Calculated properties

At the r2SCAN+U level, Bi1 Fe1 O6 Sr1 Ti1 (space group P2$_1$) shows a theoretical density of 6.67 g/cm3 and an energy relative to competing phases of 29 meV/atom.
According to DFT (r2SCAN), 4H-ZnS (space group P63mc) has a theoretical density of 4.13 g/cm3, an energy relative to competing phases of -599 meV/atom and a cohesive energy E$_c$ of 3.18 eV atom⁻¹. When ZnS (wurtzite, P63mc) is measured, the density is 4 g/cm³. When ZnS (zinc blende, F-43m) is measured, the cohesive energy is 609 kJ/mol.
At the DFT (r2SCAN) level, MgZn2As2 (space group P-3m1) shows a theoretical density of 5.33 g/cm3, an energy relative to competing phases of -20 meV/atom and a cohesive energy E$_c$ of 2.51 eV atom⁻¹.
According to DFT (r2SCAN), CdGa4Sb4Se (space group Imm2) has a theoretical density of 5.51 g/cm3, an energy relative to competing phases of 27 meV/atom and a cohesive energy E$_c$ of 2.82 eV atom⁻¹.
At the DFT-PBEsol level, B6 Cr2 Li1 (space group P6/mmm) shows a theoretical density of 4.36 g/cm3, an energy relative to competing phases of 19 meV/atom and a total DOS at the Fermi energy of 0.17 per eV per atom.
At the DFT (r2SCAN) level, Zr4NbTe4 (space group I4/m) shows a theoretical density of 7.18 g/cm3, an energy relative to competing phases of -2 meV/atom, a cohesive energy E$_c$ of 5.18 eV atom⁻¹ and a total DOS at the Fermi energy of 0.46 per eV per atom.
At the DFT (r2SCAN) level, La1 Pd3 Sb2 (space group C2/m) shows a theoretical density of 9.10 g/cm3, an energy relative to competing phases of -18 meV/atom, a cohesive energy E$_c$ of 4.42 eV atom⁻¹ and a total DOS at the Fermi energy of 0.39 per eV per atom.
According to DFT (r2SCAN), Sr1 Zn1 (space group Pnma) has a theoretical density of 4.04 g/cm3, an energy relative to competing phases of -12 meV/atom and a cohesive energy E$_c$ of 1.83 eV atom⁻¹.
According to r2SCAN+rVV10, Zn5Se4S (space group I-4) has a theoretical density of 5.15 g/cm3, an energy relative to competing phases of 3 meV/atom and a cohesive energy E$_c$ of 3.08 eV atom⁻¹.
At the DFT (r2SCAN) level, N4 Ni1 Ti6 (space group Cmcm) shows a theoretical density of 5.55 g/cm3, an energy relative to competing phases of 2 meV/atom, a cohesive energy E$_c$ of 6.29 eV atom⁻¹ and a total DOS at the Fermi energy of 0.47 per eV per atom.
According to r2SCAN+rVV10, Ag2 Ga1 In1 Te4 (space group I$\bar{4}$) has a theoretical density of 5.95 g/cm3, an energy relative to competing phases of 2 meV/atom and a cohesive energy E$_c$ of 3.07 eV atom⁻¹.
At the r2SCAN+rVV10 level, magnesium hafnate (space group R3c) shows a theoretical density of 7.42 g/cm3, an energy relative to competing phases of 44 meV/atom and a cohesive energy E$_c$ of 6.92 eV atom⁻¹.